Computed values

Compound & Space group & System & Method & Remark & net spin moment [μB per atom] \\
\hline
uranium(V,VI) oxide & Cmmm & - & DFT (r2SCAN) & - & 0.18 \\
MnNiV$_{2}$O$_{7}$ & C2 & - & r²SCAN+rVV10 & not the ground state & 0.64 \\
CrAl$_{12}$ & - & (001) surface slab, around 8 angstroms thick, outermost aluminum swapped out for gallium & rMS-RPBEl & doubtful & 0.09 \\
MoInO$_{4}$ & Cmmm & (010) slab, 6.8-Å-thick slab & HISS & - & 0.17 \\
CaPuO$_{4}$ & R$\bar{3}$m & - & hybrid DFT (HSE06) & - & 0.33 \\
FeBi$_{2}$HfO$_{6}$ & P2$_{1}$/c & - & AM05 & - & 0.40 \\
Fe$_{4}$Co$_{3}$Pd & I4$_{1}$/amd & (110) slab, 8.1-Å-thick slab & DFT (r2SCAN) & - & 2.25 \\
CoPt$_{2}$Cu & R3m & - & r²SCAN+rVV10 & - & 0.59 \\
MnCo$_{5}$ & P4/mmm & (101) slab, 4.7-Å-thick slab & hybrid DFT (HSE06) & - & 2.33 \\
YMo$_{2}$W$_{2}$Cu$_{3}$O$_{12}$ & C2/m & - & DFT (r2SCAN) & - & 0.22 \\
Rh2CoAl3 & P4/mmm & (110) surface, 8.3 Å film & vdW-DF2 & - & 0.04 \\
NbCrTe$_{5}$ & P2$_{1}$/m & (010) slab, 7.6-Å-thick slab & DFT-PBEsol & - & 0.36 \\